Calculated properties

## interface of In$_{0.25}$Ga$_{0.75}$As with Al$_{0.0625}$Ga$_{0.9375}$As$_{0.75}$Sb$_{0.25}$, coherently strained to (001)-oriented GaAs
HSE06 + spin-orbit coupling results
electron barrier from the first layer into the second: 0.317 eV
hole barrier from the first layer into the second: -0.241 eV
computed first layer's gap: 0.950 eV
computed second layer's gap: 1.03 eV

## Al0.125Ga0.875Sb/In0.75Al0.25As0.9375Sb0.0625 on GaSb(110)
HSE06 + spin-orbit coupling results
electron barrier from the first layer into the second: -0.782 eV
hole barrier from the first layer into the second: 0.574 eV
computed first layer's gap: 0.714 eV
computed second layer's gap: 0.506 eV

## β-In0.25Ga1.75O3/β-Al0.75Ga1.25O3 on β-Ga2O3(001)
a dielectric-dependent hybrid + spin-orbit coupling results
electron barrier from the first layer into the second: 0.815 eV
computed first layer's gap: 4.86 eV
computed second layer's gap: 5.71 eV

## interface of ZnSe with Zn$_{0.625}$Cd$_{0.375}$S$_{0.125}$Se$_{0.75}$Te$_{0.125}$, coherently strained to (001)-oriented ZnSe
HSE06 + spin-orbit coupling results
electron barrier from the first layer into the second: -0.379 eV
hole barrier from the first layer into the second: -0.321 eV
computed first layer's gap: 2.32 eV
computed second layer's gap: 1.62 eV

## interface of Si$_{0.59375}$Ge$_{0.40625}$ with Ge, coherently strained to (001)-oriented Si$_{0.5}$Ge$_{0.5}$
HSE06 + spin-orbit coupling results
electron barrier from the first layer into the second: 0.338 eV
hole barrier from the first layer into the second: -0.581 eV
computed first layer's gap: 0.924 eV
computed second layer's gap: 0.681 eV

## interface of ZnSe with Hg$_{0.4375}$Zn$_{0.5625}$S, coherently strained to (001)-oriented GaAs
HSE06 + spin-orbit coupling results
electron barrier from the first layer into the second: -0.892 eV
hole barrier from the first layer into the second: 0.287 eV
computed first layer's gap: 2.32 eV
computed second layer's gap: 1.71 eV

## interface of In$_{0.75}$Ga$_{0.25}$As$_{0.4375}$P$_{0.5625}$ with In$_{0.75}$Ga$_{0.25}$As$_{0.6875}$P$_{0.3125}$, coherently strained to (001)-oriented InP
HSE06 + spin-orbit coupling results
electron barrier from the first layer into the second: -0.119 eV
hole barrier from the first layer into the second: -0.124 eV
computed first layer's gap: 0.999 eV
computed second layer's gap: 0.756 eV

## interface of AlP with Al$_{0.8125}$Ga$_{0.1875}$P, coherently strained to (001)-oriented GaP
HSE06 + spin-orbit coupling results
electron barrier from the first layer into the second: 0.110 eV
hole barrier from the first layer into the second: -0.106 eV
computed first layer's gap: 2.20 eV
computed second layer's gap: 2.21 eV

## interface of Zn$_{0.4375}$Cd$_{0.5625}$Se with Zn$_{0.125}$Cd$_{0.25}$Mg$_{0.625}$S$_{0.125}$Se$_{0.875}$, coherently strained to (001)-oriented InP
HSE06 + spin-orbit coupling results
electron barrier from the first layer into the second: 0.579 eV
hole barrier from the first layer into the second: 0.504 eV
computed first layer's gap: 1.68 eV
computed second layer's gap: 2.77 eV

## interface of β-AlIn$_{0.5}$Ga$_{0.5}$O$_{3}$ with β-Al$_{0.75}$Ga$_{1.25}$O$_{3}$, coherently strained to (010)-oriented β-Al$_{0.5}$Ga$_{1.5}$O$_{3}$
a dielectric-dependent hybrid + spin-orbit coupling results
electron barrier from the first layer into the second: 0.838 eV
computed first layer's gap: 5.17 eV
computed second layer's gap: 5.91 eV

## interface of InP$_{0.9375}$Sb$_{0.0625}$ with CdS$_{0.875}$Te$_{0.125}$, coherently strained to (110)-oriented InP$_{0.9375}$Sb$_{0.0625}$
HSE06 + spin-orbit coupling results
remark: this method failed a lab check: barrier for electrons
electron barrier from the first layer into the second: -0.102 eV

## interface of Si$_{0.8125}$Ge$_{0.1875}$ with Ge, coherently strained to (001)-oriented Si$_{0.8125}$Ge$_{0.1875}$
HSE06 + spin-orbit coupling results
electron barrier from the first layer into the second: 0.365 eV
hole barrier from the first layer into the second: -0.852 eV
computed first layer's gap: 1.04 eV
computed second layer's gap: 0.553 eV